First-principles data

Compound & Space group & Method & Heat of formation [eV per atom] \\
\hline
Hg$_3$AsS$_4$Cl & #186 & r²SCAN+D4 & -0.34 \\
FeLa$_4$Sb$_2$S$_{10}$ & #57 & revPBE+D3 & -1.56 \\